{"compound": "InBF4", "space_group": "Pnma, no. 62", "method": "at 0 K, the Pockels tensor", "maximum rij^S [pm/V]": 0.00, "largest clamped electro-optic figure of merit n³r/ε with ε along the field [pm/V]": 0.00, "n³r^S in the optimum orientation [pm/V]": 0.0}
{"compound": "Ba2MoO5", "space_group": "P4mm, no. 99", "method": "at 0 K, r2SCAN", "maximum rij^S [pm/V]": 6.99, "maximum clamped electro-optic figure of merit n³r [pm/V]": 54.6, "best-direction ratio of clamped n³r to the dielectric constant along the field [pm/V]": 3.12}
{"compound": "LiIO3", "space_group": "P6_3, no. 173", "method": "at 0 K, r2SCAN+rVV10", "maximum rij^S [pm/V]": 9.03, "maximum clamped electro-optic figure of merit n³r [pm/V]": 57.4, "best-direction ratio of clamped n³r to the dielectric constant along the field [pm/V]": 8.19}
{"compound": "Li5NbSi2O9·H2O", "space_group": "P1, no. 1", "method": "at 0 K, r2SCAN", "maximum rij^S [pm/V]": 11.22, "maximum clamped electro-optic figure of merit n³r [pm/V]": 65.6, "best-direction ratio of clamped n³r to the dielectric constant along the field [pm/V]": 6.07}
{"compound": "KSO2Cl", "space_group": "P21", "method": "at 0 K, r2SCAN", "maximum rij^S [pm/V]": 9.01, "largest clamped electro-optic figure of merit n³r/ε with ε along the field [pm/V]": 4.65, "n³r^S in the optimum orientation [pm/V]": 33.6}
{"compound": "Li7TaO4F4", "space_group": "I4/mmm, no. 139", "method": "at 0 K, the Pockels tensor", "maximum rij^S [pm/V]": 0.00, "largest clamped electro-optic figure of merit n³r/ε with ε along the field [pm/V]": 0.00, "n³r^S in the optimum orientation [pm/V]": 0.0}
{"compound": "Mg3MoN4", "space_group": "I-42m, no. 121", "method": "at 0 K, r2SCAN", "maximum rij^S [pm/V]": 0.95, "maximum clamped electro-optic figure of merit n³r [pm/V]": 10.4, "best-direction ratio of clamped n³r to the dielectric constant along the field [pm/V]": 1.07}
{"compound": "Ca3SbH(BH4)2", "space_group": "P2_1, no. 4", "method": "at 0 K, r2SCAN", "maximum rij^S [pm/V]": 5.57, "n³r^S in the optimum orientation [pm/V]": 54.5, "largest clamped electro-optic figure of merit n³r/ε with ε along the field [pm/V]": 4.99}
{"compound": "Y(CO3)F", "space_group": "P-62c", "method": "at 0 K, r2SCAN", "maximum rij^S [pm/V]": 1.73, "n³r^S in the optimum orientation [pm/V]": 9.1, "largest clamped electro-optic figure of merit n³r/ε with ε along the field [pm/V]": 0.82}
{"compound": "Cs2(NO3)Cl", "space_group": "Cm, no. 8", "method": "at 0 K, r2SCAN", "maximum rij^S [pm/V]": 4.45, "n³r^S in the optimum orientation [pm/V]": 18.2, "largest clamped electro-optic figure of merit n³r/ε with ε along the field [pm/V]": 2.65}
{"compound": "Na2TiTeO6", "space_group": "R3, no. 146", "method": "at 0 K, r2SCAN", "maximum rij^S [pm/V]": 4.86, "maximum clamped electro-optic figure of merit n³r [pm/V]": 38.7, "best-direction ratio of clamped n³r to the dielectric constant along the field [pm/V]": 3.26}
{"compound": "Ba2ZrSi2O8", "space_group": "P4bm, no. 100", "method": "at 0 K, r2SCAN", "maximum rij^S [pm/V]": 9.00, "n³r^S in the optimum orientation [pm/V]": 49.2, "largest clamped electro-optic figure of merit n³r/ε with ε along the field [pm/V]": 2.25}
{"compound": "LN-type ZnSnO3", "method": "at 0 K, r2SCAN", "maximum rij^S [pm/V]": 2.23, "n³r^S in the optimum orientation [pm/V]": 20.3, "largest clamped electro-optic figure of merit n³r/ε with ε along the field [pm/V]": 1.05}
{"compound": "Zn2NCl", "space_group": "I-42d, no. 122", "method": "at 0 K, r2SCAN", "maximum rij^S [pm/V]": 8.02, "n³r^S in the optimum orientation [pm/V]": 78.0, "largest clamped electro-optic figure of merit n³r/ε with ε along the field [pm/V]": 5.60}
{"compound": "Li4TiS3Br2", "space_group": "Imm2, no. 44", "method": "at 0 K, r2SCAN+rVV10", "maximum rij^S [pm/V]": 22.95, "n³r^S in the optimum orientation [pm/V]": 344.9, "largest clamped electro-optic figure of merit n³r/ε with ε along the field [pm/V]": 13.96}
{"compound": "BiGaO3", "space_group": "R3c, no. 161", "method": "at 0 K, r2SCAN", "maximum rij^S [pm/V]": 14.64, "n³r^S in the optimum orientation [pm/V]": 188.5, "largest clamped electro-optic figure of merit n³r/ε with ε along the field [pm/V]": 5.74}